Computed values

An In atom (with a share of the trapped electrons; neighbours O at 2.14, 2.22, 2.24, 2.41 and 2.47 Å; nearest metal Zn at 2.61 Å; 2.01 Å from the defect) at an O vacancy holding one H (charge -1; as H on metal; the missing O was bonded to 3 In and 1 Zn; nearest metals Zn at 1.7 Å, In at 2.0 Å, In at 2.3 Å, In at 2.3 Å and Zn at 3.0 Å) in InGaZnO4 in the amorphous state was studied in r2SCAN ΔSCF (remark: not checked against measurements; a learned potential made the glass; it may ionize in a larger cell; metals trap two of the electrons, and in HSE06 such forms are almost never as stable as charge +1; without the cell's charged background, about 0.2 eV higher per unit of positive charge), where its ΔE_B(In 3d) with respect to the pristine-film In average equals -0.76 eV.